DFT results

r²SCAN predicts that Mg3Au2Al5 in I4/mmm has a ρ of 5.25 g/cm³, an energy relative to competing phases of 117 meV atom⁻¹, a cohesive energy of 3.20 eV per atom and a N(EF) of 0.36 per eV per atom.
r²SCAN predicts that triclinic Ga6B in P-1 has a ρ of 5.72 g/cm³, an energy relative to competing phases of 79 meV atom⁻¹, a cohesive energy of 3.24 eV per atom and a N(EF) of 0.17 per eV per atom.
r²SCAN gives YTiRuO6 in P-31c a ρ of 5.07 g/cm³ and a cohesive energy of 6.21 eV per atom.
r²SCAN+rVV10 predicts that monoclinic In3P2 in Cm (no spin) has a ρ of 5.24 g/cm³, a cohesive energy of 3.28 eV per atom and a N(EF) of 0.093 per eV per atom.
r²SCAN gives tetragonal CdZn4O5 in I4/mmm a ρ of 6.09 g/cm³, an energy relative to competing phases of 266 meV atom⁻¹, a cohesive energy of 3.41 eV per atom and a N(EF) of 0.04 per eV per atom.
r²SCAN+U gives tetragonal Ac2FeAlO6 in P4/mbm a ρ of 8.68 g/cm³ and an energy relative to competing phases of 10 meV atom⁻¹.
r²SCAN+U gives Ca2VO3 in P-3m1 a ρ of 4.03 g/cm³ and an energy relative to competing phases of 27 meV atom⁻¹.
r²SCAN+U predicts that monoclinic NiV2Cl6 in C2/m has a ρ of 3.08 g/cm³ and an energy relative to competing phases of 4 meV atom⁻¹.
r²SCAN gives orthorhombic GeSi2O2 in P222_1 (no spin) a ρ of 3.22 g/cm³ and a cohesive energy of 5.54 eV per atom.
r²SCAN+rVV10 predicts that orthorhombic AgZnBSe3 in Pna2_1 has a ρ of 5.78 g/cm³, an energy relative to competing phases of 43 meV atom⁻¹ and a cohesive energy of 3.56 eV per atom.
r²SCAN gives monoclinic NiGa2ZrN4 in Cm a ρ of 6.18 g/cm³, an energy relative to competing phases of 108 meV atom⁻¹, a cohesive energy of 5.14 eV per atom and a N(EF) of 0.05 per eV per atom.
r²SCAN predicts that Y16O21(O2)3 in R3 (no spin) has a ρ of 4.97 g/cm³ and a cohesive energy of 6.86 eV per atom.